First-principles data

Calculations on BaSrTi2O6 (Pmm2) (+1.6% uniaxial strain along [001]) with DFT (r2SCAN) yield a longest O–neighbour distance in the first coordination sphere of 2.147 angstrom.

With DFT (LDA), we obtain for orthorhombic Pb3HfNb2O9 (lead hafnium niobium oxide) (Cmmm, No. 65) (+1% biaxial strain in the (100) plane) a longest O–neighbour distance in the first coordination sphere of 2.048 angstrom and a strain perpendicular to the (100) plane of -1.205 %.

With DFT (PBE), we obtain for beta-TaNO (+2% uniaxial strain along [100]) a longest O–neighbour distance in the first coordination sphere of 2.157 angstrom and a mean transverse strain ε_trans of -0.509 %.

With DFT (PBEsol), we obtain for orthorhombic Hf2TaGeO8 (Pmm2, No. 25) (at 3 GPa) a longest O–neighbour distance in the first coordination sphere of 2.631 angstrom and a volumetric change of -1.652 %.